{"compound": "amorphous phase of In-Ga-Zn-O with 10:1:1 cation stoichiometry", "system": "In atom (bonded to 6 O; to 5 O without the defect; 2.86 Å from the defect) at interstitial H (charge -1; as a hydroxyl; nearest metals Ga at 2.5 Å, In at 2.7 Å, In at 2.9 Å, In at 2.9 Å and In at 2.9 Å)", "method": "LAK on r²SCAN geometries", "remark": "such values missed their lab check, which had only other elements; a learned potential made the glass; metals trap two of the electrons, and in HSE06 such forms are almost never as stable as charge +1", "C_Q (e²qQ/h) of ¹¹⁵In [MHz]": -205}
{"compound": "amorphous ternary oxide containing indium and gallium in a mole ratio of 2 to 1", "system": "In atom (neighbours O at 2.20, 2.22, 2.29, 2.31 and 2.38 Å; H at 1.90 Å; nearest metal Ga at 3.31 Å; 1.9 Å from the defect) at an O vacancy holding one H (charge +1; as H on metal; the missing O was bonded to 4 In; nearest metals In at 2.2 Å, In at 2.2 Å, In at 2.4 Å, In at 2.6 Å and In at 3.6 Å)", "method": "LAK on r²SCAN geometries", "remark": "such values missed their lab check, which had only other elements; a learned potential made the glass", "C_Q (e²qQ/h) of ¹¹⁵In [MHz]": -73, "EFG tensor asymmetry": 0.81}
{"compound": "amorphous ternary oxide containing indium and zinc in a mole ratio of 2 to 1", "system": "In atom (bonded to 6 O at 2.07 to 2.38 Å) (the higher in coupling of 2 such), sample 7, generated by quenching, no defect introduced", "method": "r²SCAN with semicore states", "remark": "such values missed their lab check, which had only other elements; a learned potential made the glass; the sign means little, as η is near 1", "C_Q (e²qQ/h) of ¹¹⁵In [MHz]": 258}
{"compound": "amorphous In-Ga oxide (In:Ga = 3:1)", "system": "In atom (neighbours O at 2.11, 2.14, 2.27, 2.28 and 2.37 Å; H at 1.84 Å; nearest metal Ga at 3.30 Å; 1.84 Å from the defect) at interstitial H (charge -1; as H on metal; nearest metals In at 1.8 Å, In at 2.1 Å, In at 2.8 Å, In at 2.9 Å and In at 3.5 Å)", "method": "r2SCAN meta-GGA", "remark": "such values missed their lab check, which had only other elements; a learned potential made the glass; usually not the lowest form at this charge; the sign means little, as η is near 1", "C_Q (e²qQ/h) of ¹¹⁵In [MHz]": 241, "EFG tensor asymmetry": 0.89}
{"compound": "amorphous In-Ga-Zn oxide (In:Ga:Zn = 3:2:1)", "system": "In atom (bonded to 6 O; 3.78 Å from the defect) at interstitial H (charge +1; as a hydroxyl; nearest metals In at 2.5 Å, Zn at 2.5 Å, Zn at 2.8 Å, In at 2.9 Å and In at 3.0 Å)", "method": "r2SCAN meta-GGA", "remark": "such values missed their lab check, which had only other elements; a learned potential made the glass", "C_Q (e²qQ/h) of ¹¹⁵In [MHz]": 161, "EFG tensor asymmetry": 0.82}
{"compound": "amorphous phase of In-Ga-Zn-O with 3:1:2 cation stoichiometry", "system": "In atom (bonded to 5 O; 3.86 Å from the defect) at an O vacancy holding two H (charge 0; as two H on metals; the missing O was bonded to 4 In; nearest metals In at 2.1 Å, In at 2.2 Å, In at 2.5 Å, In at 2.5 Å and Ga at 3.6 Å)", "method": "r2SCAN meta-GGA", "remark": "such values missed their lab check, which had only other elements; a learned potential made the glass", "C_Q (e²qQ/h) of ¹¹⁵In [MHz]": -184, "EFG tensor asymmetry": 0.84}
{"compound": "amorphous ternary oxide containing indium and gallium in a mole ratio of 1 to 1", "system": "In atom (bonded to 5 O; 3.78 Å from the defect) at interstitial H (charge -1; as a hydroxyl; nearest metals Ga at 2.3 Å, Ga at 2.6 Å, In at 2.6 Å, Ga at 2.7 Å and In at 2.7 Å)", "method": "HSE06 on r²SCAN geometries", "remark": "such values missed their lab check, which had only other elements; a learned potential made the glass; metals trap two of the electrons, and in HSE06 such forms are almost never as stable as charge +1; includes a lasting rearrangement of the glass", "C_Q (e²qQ/h) of ¹¹⁵In [MHz]": 199}
{"compound": "amorphous phase of In-Ga-Zn-O with 4:1:1 cation stoichiometry", "system": "In atom (bonded to 6 O; 3.77 Å from the defect) at an O vacancy with one H 3.6 Å away (charge -1; as H on metal; the missing O was bonded to 2 In, 1 Ga and 1 Zn; the metals nearest to the vacant site are Zn at 1.8 Å, In at 1.8 Å, Zn at 2.5 Å, In at 2.7 Å and In at 3.5 Å)", "method": "HSE06 on r²SCAN geometries", "remark": "such values missed their lab check, which had only other elements; a learned potential made the glass; it may ionize in a larger cell; metals trap two of the electrons, and in HSE06 such forms are almost never as stable as charge +1", "C_Q (e²qQ/h) of ¹¹⁵In [MHz]": -175}
{"compound": "amorphous In-Zn oxide (In:Zn = 1:2)", "system": "In atom (bonded to 5 O at 2.10 to 2.26 Å), defect-free, quenched sample 6", "method": "LAK on r²SCAN geometries", "remark": "such values missed their lab check, which had only other elements; a learned potential made the glass", "C_Q (e²qQ/h) of ¹¹⁵In [MHz]": -179}
{"compound": "amorphous ternary oxide containing indium and zinc in a mole ratio of 5 to 1", "system": "In atom (bonded to 5 O; to 6 O without the defect; 1.88 Å from the defect) at an O vacancy (charge 0; the missing O was bonded to 3 In; nearest metals In at 1.8 Å, In at 1.9 Å, In at 2.2 Å, Zn at 3.4 Å and Zn at 3.5 Å)", "method": "HSE06 on r²SCAN geometries", "remark": "such values missed their lab check, which had only other elements; a learned potential made the glass; it may ionize in a larger cell; includes a lasting rearrangement of the glass", "C_Q (e²qQ/h) of ¹¹⁵In [MHz]": -126}
{"compound": "amorphous In-Ga-Zn oxide (In:Ga:Zn = 2:1:2)", "system": "In atom (bonded to 5 O at 2.07 to 2.24 Å), defect-free, quenched sample 6", "method": "r²SCAN with semicore states", "remark": "such values missed their lab check, which had only other elements; a learned potential made the glass", "C_Q (e²qQ/h) of ¹¹⁵In [MHz]": 278}
{"compound": "amorphous In-Zn oxide (In:Zn = 1:1)", "system": "In atom (bonded to 5 O; 3.81 Å from the defect) at an O vacancy with one H 2.3 Å away (charge -1; as H on metal; the missing O was bonded to 1 In and 3 Zn; the metals nearest to the vacant site are In at 1.5 Å, Zn at 1.7 Å, Zn at 1.9 Å, Zn at 2.4 Å and Zn at 3.4 Å)", "method": "HSE06 on r²SCAN geometries", "remark": "such values missed their lab check, which had only other elements; a learned potential made the glass; it may ionize in a larger cell; metals trap two of the electrons, and in HSE06 such forms are almost never as stable as charge +1", "C_Q (e²qQ/h) of ¹¹⁵In [MHz]": -134}